Calculated properties

Al2SeS in P-3m1, on the lattice of Ga2SeS | HSE06@PBE | computed smallest direct gap 3.015 eV
tetragonal InPS4 in I-4, at 3 GPa | DFT (PBE) | hole mass (harmonic mean over directions) 0.785 m_e
rhombohedral NaZrS2 in R3m | DFT (PBE) | density 3.646 g/cm³ | mean distance to the nearest neighbour 2.676 Å | lattice constant a 3.656 Å | lattice constant c 21.05 Å | mean distance from the Na site to its 6 nearest neighbours 2.878 Å
Ta4NbWCN5 in Pm, +1.5% uniaxial strain along [010] | BLYP | density of states within about 0.4 eV of the Fermi level 0.157 states/eV per atom
orthorhombic W2MoSi6 in C222, +2.4% uniaxial strain parallel to [100] | DFT (r2SCAN) | volume 14 Å³/atom
hexagonal Mn2FeGaO5 in P6_3/mmc | DFT (r2SCAN) | largest spin moment on one atom 4.400 μB
monoclinic ordered Hf0.5Zr0.5O2 in P2_1, biaxially strained by +1.6% in the (100) plane, cell otherwise fixed | HSE06@PBE | computed band gap 5.7 eV
trigonal ordered AlAs0.5Sb0.5 in P3m1 | PET-OMat-S+D3(BJ) (machine-learned potential) | shear modulus (Hill average) 31.73 GPa | Young's modulus (Hill average) 81.17 GPa | elastic constant C11 107.5 GPa | elastic constant C12 39.22 GPa | elastic constant C13 33.98 GPa | elastic constant C33 121.8 GPa
wurtzite Si0.5Ge0.5 | DFT (LDA) | hole mass (harmonic mean over directions) 0.173 m_e | shear modulus (Hill average) 58.42 GPa | Young's modulus (Hill average) 142.9 GPa | elastic constant C11 173.9 GPa | elastic constant C12 48.96 GPa
MgAl in R-3m | DFT (PBE) | volume 19 Å³/atom
L12 TiAl3 in Pm-3m | DFT (PBE) | density of states within about 0.2 eV of the Fermi level 0.580 states/eV per atom | mean Fermi velocity 5.123 10⁵ m/s
CuSn4 in Ccce | RPBE | volume 26 Å³/atom
orthorhombic Pb4C3Ge in Amm2, -2% uniaxial strain parallel to [001] | PET-OMat-S (machine-learned potential) | volume 22 Å³/atom
tetragonal Pb2SnTiO6 in P4mm | rev-vdW-DF2 | mean electron effective mass 0.55 m_e
trigonal YGe2InTe5 in P3m1, -2% (0001) biaxial strain | rev-vdW-DF2 | volume 29 Å³/atom
rhombohedral MgGeN2 in R-3m | WC | hole mass (harmonic mean over directions) 0.649 m_e | shear modulus (Hill average) 151.2 GPa | Young's modulus (Hill average) 355.7 GPa | elastic constant C11 431.8 GPa | elastic constant C12 100.2 GPa
monoclinic Zr2CN in C2/m, +3.6% (001) biaxial strain | PET-MAD-S 1.6 (machine-learned potential) | volume 13 Å³/atom
orthorhombic LiLaSnP2 in Pmmm | DFT (PBEsol) | density of states within about 0.2 eV of the Fermi level 0.304 states/eV per atom
rhombohedral ordered In1.5Ga0.5S3 in R3 | DFT (PBE) | lattice constant a 6.552 Å | lattice constant c 17.61 Å | density 4.617 g/cm³ | mean distance to the nearest neighbour 2.525 Å | shortest distance from Ga to its first shell of neighbours 2.449 Å | longest distance from Ga to its first shell of neighbours 2.584 Å
3C-SiC in F-43m, -1.5% uniaxial strain parallel to [110] | GW (G₀W₀@PBE) | computed smallest direct gap 5.453 eV; vs observed: unstrained SiC (3C, F-43m): smallest direct gap 6.0 eV (298 K)
monoclinic ordered AlP0.2As0.4Sb0.4 in Cm | DFT (r2SCAN) | mean electron effective mass 0.36 m_e
trigonal TiVMoN3 in P3m1 | PET-OMAD-S (machine-learned potential) | shear modulus (Hill average) 129.5 GPa | Young's modulus (Hill average) 339.4 GPa | elastic constant C11 472.9 GPa | elastic constant C12 178.6 GPa | elastic constant C13 237.9 GPa | elastic constant C33 439.4 GPa
monoclinic ordered Si0.125Ge0.875 in Cm, -2% (010) biaxial strain | DFT (PBE) | volume 23 Å³/atom
MgNiClBr3, sheet | HSE03 | net magnetic moment 0.3 μB/atom
In4P3As in Cm, +1% biaxial strain in the (010) plane, other dimensions held | HSE06@PBE | computed band gap 0.9 eV
orthorhombic Rh5Ga2As in Pbam, +1.5% (100) biaxial strain | MACE-MPA-0 (machine-learned potential) | energy relative to the unstrained cell 4.992 meV/atom | mean in-plane stress, positive in tension 3.643 GPa
orthorhombic PbCd2SeTe2 in Imm2, at 4 GPa | HSE06@PBE | computed band gap 1.5 eV
trigonal ordered In0.5Al0.5N in P3m1, -3% uniaxial strain parallel to [0001] | PET-OMat-S (machine-learned potential) | energy relative to the unstrained cell 10.47 meV/atom | uniaxial stress, positive in tension -8.164 GPa
CuPt-ordered Ga0.5In0.5Sb | PET-OMAD-S (machine-learned potential) | energy relative to the P-4m2 order 6.159 meV/atom
monoclinic Fe2Co3PtNi6 in Pm | DFT (PBEsol) | net magnetic moment 1.2 μB/atom
Zn2SeTe in R3m, +1% biaxial strain in the (0001) plane | DFT (PBEsol) | strain normal to the (0001) plane -0.627 %
trigonal Ti3Mo2Cu5 in P3m1, at 10 GPa | DFT (r2SCAN) | lattice constant a 2.646 Å | lattice constant c 22.01 Å | density 8.127 g/cm³ | mean distance to the nearest neighbour 2.577 Å